DFT results

When half-Heusler TaRuSb is calculated with r²SCAN+rVV10, the bulk modulus B is 197 GPa.